DFT results

Co3PtNi2 (001) surface (space group I4_1/amd, no. 141), 15.8 Å thick film by r2SCAN -> density of states within about 0.2 eV of the Fermi energy 0.806 states/eV per atom, spin polarization ratio near the Fermi energy -64.83 %, max. atomic spin moment ms 2.186 Bohr magnetons
TiTa2W2Mo4 (001) surface (space group C2/m, no. 12), 13.4 Å thick film by vdW-DF3-opt2 -> density of states within about 0.2 eV of the Fermi energy 0.686 states/eV per atom
Ti2Sn (001) surface (space group Pnma, no. 62), 8.6 Å thick film by PBEsol -> density of states within about 0.2 eV of the Fermi energy 1.323 states/eV per atom
ZrRhCuSi2 (100) surface (space group I-4m2, no. 119), 3.7 Å thick film by HSE06 -> density of states within about 0.2 eV of the Fermi energy 0.453 states/eV per atom